Simulation summary

H6MnNa2Rb (space group P2_1/c) | HSE06 hybrid DFT | calculated least direct gap 2.65 eV
MnSi2Y2 (space group C2/m) | r2SCAN meta-GGA | magnetic moment 0.00 μB/atom
BaGa2O3S (space group Imm2) | r2SCAN meta-GGA | distance to the next valence band 0.11 eV
MoPd4Pt4 (space group I4/mmm) | r2SCAN meta-GGA | volume 15.1 Å³/atom
Rh4SnZn2Zr (space group P4/mmm) | r2SCAN meta-GGA | reflectance (450 nm) 52 % | reflectance (550 nm) 54 % | reflectance (633 nm) 51 % | reflectance (650 nm) 50 %
Rh2Ru3V3 (space group Pmmm) | r2SCAN meta-GGA | interband ε2 (3 eV) 29 | interband ε2 (5 eV) 8.5
O8PtRbS2 (space group P-1) | r2SCAN meta-GGA | hole mass (at 9° from a) 2.1 m_e | hole mass (at 15° from the normal to the ac plane) 8.1 m_e
Cs6O6Pa (space group R-3) | r2SCAN+rVV10 | magnetisation 0.036 T | spin polarisation at Fermi level -100 %
K3LaBi2O6 (space group P-3m1) | r2SCAN shifted to the HSE06 gap | refractive index at 589 nm (across c) 1.98 | refractive index at 589 nm (along c) 1.92
Au6Pd2Sc (space group C2/m) | r2SCAN meta-GGA | interband ε2 (3 eV) 14 | interband ε2 (5 eV) 5.8
Zr6AgAs2 (space group P-62m) | r2SCAN meta-GGA | plasma frequency 3.09 eV | rms Fermi velocity 3.22 ×10⁵ m/s | resistivity times mean free path 17.6 ×10⁻¹⁶ Ω m² | lowest plasma frequency 2.16 eV | highest plasma frequency 4.39 eV | resistivity times mean free path along best axis 8.76 ×10⁻¹⁶ Ω m²
Na2Ce2Cl7 (space group Imm2) | HSE06 hybrid DFT | calculated least direct gap 1.52 eV